According to DFT (r2SCAN), LiZn₂AlS₄ (lithium zinc aluminum sulfide) (Pmn2₁, no. 31) has a mass per unit volume of 3.09 g cm⁻³, an energy above the convex hull of competing phases of 5 meV per atom and a cohesive energy (E_coh) of 3.71 eV atom⁻¹.

According to DFT (r2SCAN), Sc₃SiC (Cmcm, no. 63) (remark: the magnetic order is undecided) has a net magnetization of 0.23 Bohr magnetons per atom.

According to DFT (r2SCAN), CsNi8Si8 (P4/m) has an E_form of -0.23 eV atom⁻¹.

At the r2SCAN+rVV10 level, CuCrO4 (P21/c) (remark: the magnetic order is undecided) shows a net magnetization of 0.17 Bohr magnetons per atom.

At the DFT (r2SCAN) level, the (112) facet of Ta₄FeSi (tantalum iron silicide) (P4/mcc, no. 124) shows a workfunction of 4.20 eV.

At the DFT (r2SCAN) level, the (001) facet of calcium indate (P4₁22, no. 91) shows a specific surface energy of 1.17 J/m^2.

According to r2SCAN+rVV10, the (010) facet of Al₃SbP₂ (Cc, no. 9) has a specific surface energy of 0.90 J/m^2.

According to DFT (r2SCAN), ZrOs₂Si₂ (zirconium osmium silicide) (Pbcm, no. 57) has an E_form of -0.65 eV atom⁻¹.

At the DFT (r2SCAN) level, Ta9W12SnBi (I4/mmm) shows a V/N of 17.8 Å^3/atom.

At the DFT (r2SCAN) level, Cr₂TaC₂As (P6₃/mmc, no. 194) shows a largest atom-resolved magnetic moment of 2.03 μB, a magnetic polarization J of 0.69 T, a spin polarization ratio at the Fermi energy (absolute value) of 52 % and an energetic preference for ferromagnetism over the lowest-lying alternative ordering of 40 meV per magnetic atom.

According to r2SCAN+rVV10, HgBaKS₂F (Pmmn, no. 59) has a bulk modulus K of 46 GPa.

According to DFT (r2SCAN), nickel monophosphide (Cmcm, no. 63) has a rigidity modulus of 63 GPa and an E-modulus of 164 GPa.